formula; space group; system; functional; remark; result
Pd3Cu; -; (0001) film, about 9 Å thick, with Zn for the outermost Cu; DFT (r2SCAN); doubtful; DOS near EF (about ±0.2 eV) 0.961 states/eV per atom
NiIrMo2Ge2; No. 115; (001) surface, film thickness 18.9 Å; BLYP; -; "DOS near EF (about ±0.2 eV) 1.007 states/eV per atom; spin polarization ratio near the Fermi energy 5.61 %; largest on-site spin moment 0.768 μB"
V4SbSe8; No. 216; (001) surface, film thickness 10.2 Å; hybrid DFT (HSE06); -; "DOS near EF (about ±0.2 eV) 0.127 states/eV per atom; spin polarization ratio near the Fermi energy 17.81 %; largest on-site spin moment 2.172 μB"
MoWTa6; No. 139; -; DFT (r2SCAN); -; DOS near EF (about ±0.2 eV) 1.058 states/eV per atom
ZnNiCoGe; No. 216; (110) surface, film thickness 4.0 Å; r2SCAN+rVV10; -; "DOS near EF (about ±0.2 eV) 0.436 states/eV per atom; spin polarization ratio near the Fermi energy -15.78 %; largest on-site spin moment 1.752 μB"
MgB2 (magnesium diboride); -; slab cut parallel to the (10-11) plane, thickness ≈ 11 Å; DFT (r2SCAN); -; DOS near EF (about ±0.2 eV) 0.231 states/eV per atom
Ir4Mn; No. 87; (001) surface, film thickness 7.6 Å; rev-vdW-DF2; not the ground state; "DOS near EF (about ±0.2 eV) 1.323 states/eV per atom; spin polarization ratio near the Fermi energy 10.21 %; largest on-site spin moment 3.721 μB"
RhPdAs; -; (10-10) film, about 11 Å thick (on the ordered crystal's own axes), with Ni for the outermost Pd; hybrid DFT (HSE06); -; DOS near EF (about ±0.2 eV) 0.196 states/eV per atom
LaRh2SbAs; P4/nmm; (100) surface, 4.4 Å film; DFT (r2SCAN); -; DOS near EF (about ±0.2 eV) 0.486 states/eV per atom
In2CuNiPd; No. 156; (11-20) surface, film thickness 4.3 Å; hybrid DFT (HSE06); doubtful; DOS near EF (about ±0.2 eV) 0.499 states/eV per atom
Ga5ZnAg6; No. 12; (010) surface, film thickness 8.7 Å; DFT (PBEsol); -; DOS near EF (about ±0.2 eV) 0.352 states/eV per atom
Pd5Zn2Si; Pbam; (100) surface, 13.4 Å film; HSE12s; -; DOS near EF (about ±0.2 eV) 0.250 states/eV per atom
PdTiP; No. 62; (001) surface, film thickness 10.9 Å; hybrid DFT (HSE06); -; DOS near EF (about ±0.2 eV) 0.520 states/eV per atom
TaSi2C3; No. 119; (100) surface, film thickness 9.5 Å; MS1; -; DOS near EF (about ±0.2 eV) 0.348 states/eV per atom
PtGdP; No. 187; -; DFT (PBEsol); -; "DOS near EF (about ±0.2 eV) 0.404 states/eV per atom; Fermi velocity averaged over the Fermi surface 4.363 10⁵ m/s; spin polarization ratio near the Fermi energy -5.12 %; largest on-site spin moment 6.998 μB"
Hf2PdH2; I4/mmm; (101) surface, 6.1 Å film; r2SCAN+SOC; -; DOS near EF (about ±0.2 eV) 0.619 states/eV per atom
Sn2FeY6; No. 189; -; DFT (PBEsol); -; "DOS near EF (about ±0.2 eV) 0.821 states/eV per atom; spin polarization ratio near the Fermi energy -1.10 %; G_Hill 32.19 GPa; Hill-averaged Young's modulus 81.67 GPa; c11 103.3 GPa; c12 31.26 GPa"
Zn4Ag; No. 12; (100) surface, film thickness 11.8 Å; DFT (r2SCAN); -; DOS near EF (about ±0.2 eV) 0.259 states/eV per atom
Nb2TiC; No. 194; (10-10) surface, film thickness 13.3 Å; DFT (r2SCAN); -; DOS near EF (about ±0.2 eV) 1.043 states/eV per atom
Ni6VGe6; No. 191; (10-11) surface, film thickness 3.8 Å; DFT (PBEsol); -; "DOS near EF (about ±0.2 eV) 0.806 states/eV per atom; spin polarization ratio near the Fermi energy -2.45 %; largest on-site spin moment 0.890 μB"
Cu2Pd; No. 139; (001) surface, film thickness 17.8 Å; DFT (r2SCAN); -; DOS near EF (about ±0.2 eV) 0.292 states/eV per atom
Au3Nb2; No. 139; (110) surface, film thickness 8.1 Å; DFT (r2SCAN); -; DOS near EF (about ±0.2 eV) 0.862 states/eV per atom
Au3GaSn; P21/m; (010) surface, 4.2 Å film; DFT (PBEsol); -; DOS near EF (about ±0.2 eV) 0.428 states/eV per atom
Pd3Se2; No. 155; -; DFT (LDA); -; DOS near EF (about ±0.2 eV) 0.352 states/eV per atom
SnTi4C2P; No. 187; -; DFT (LDA); -; DOS near EF (about ±0.2 eV) 0.350 states/eV per atom
MoNb2Zr; No. 123; (110) surface, film thickness 9.1 Å; r2SCAN+SOC; -; DOS near EF (about ±0.2 eV) 0.911 states/eV per atom
Cu7Ni2; No. 162; (10-10) surface, film thickness 3.7 Å; r2SCAN+rVV10; -; "DOS near EF (about ±0.2 eV) 0.413 states/eV per atom; spin polarization ratio near the Fermi energy -16.02 %; largest on-site spin moment 0.626 μB"
Ni3Ti2Si4; No. 64; (110) surface, film thickness 9.4 Å; r2SCAN+rVV10; -; DOS near EF (about ±0.2 eV) 0.416 states/eV per atom
Ga2RhMg3; No. 71; (001) surface, film thickness 7.7 Å; DFT (PBEsol); -; DOS near EF (about ±0.2 eV) 0.478 states/eV per atom
SnTi4PN2; No. 187; -; DFT (PBEsol); -; DOS near EF (about ±0.2 eV) 0.519 states/eV per atom
Cu4PdMg5; No. 123; (110) surface, film thickness 4.4 Å; hybrid DFT (HSE06); -; DOS near EF (about ±0.2 eV) 0.389 states/eV per atom
Mg2LaPd2; I4/mmm; (100) surface, 6.2 Å film; optB88-vdW; doubtful; DOS near EF (about ±0.2 eV) 0.367 states/eV per atom